DFT results

K2Tl3InBr6 (C2)
functional: rev-vdW-DF2
remark: doubtful: it includes the strain energy of another functional's geometry
mixing energy relative to KTl$_2$Br$_3$ and KIn$_2$Br$_3$ in the Immm structure: 0.049 meV per atom